Computed values

amorphous InGaZnO4 generated with a cooling rate of 270 K/ps, Ga atom (neighbours O at 1.80, 1.82 and 1.91 Å; H at 1.63 Å; nearest metal Zn at 3.13 Å; 1.63 Å from the defect) at an O vacancy holding two H (charge 0; as two H on metals; the missing O was bonded to 2 Ga and 1 Zn; nearest metals Zn at 1.8 Å, Ga at 2.0 Å, Ga at 2.2 Å, In at 3.6 Å and Zn at 3.7 Å) by LAK on r2SCAN geometries (remark: such values missed their lab check; a learned potential made the glass; includes a lasting rearrangement of the glass) -> ⁷¹Ga quadrupolar coupling constant C_Q -14.4 MHz, EFG tensor asymmetry 0.88